Computed values

| formula | system | functional | work function Φ [eV] |
|---|---|---|---|
| beta-AlCo(110) surface | 12.0 Å slab | r2SCAN | 4.9 |